Calculations on the surface reaction cyclo[CH2CH2CH2CHCH](ads) → cyclo[CH2CH2CHCHCH](ads) + H(ads) on Mo(111) with rev-vdW-DF2 (remark: this method missed its lab check) yield a forward barrier Ea,fwd, referenced to the adsorbed reactant of 0.27 eV and a TS energy vs. gas-phase reactant of -1.43 eV.
With optB88-vdW//rev-vdW-DF2, we obtain for the reaction cyclo[C(CC)CHCHC(CH2)CHCH]* → cyclo[C(CC)CHCHC(CH)CHCH]* + H* on Ru(0001) (remark: the same calculation in rev-vdW-DF2 missed its lab check) a forward barrier Ea,fwd, referenced to the adsorbed reactant of 0.70 eV.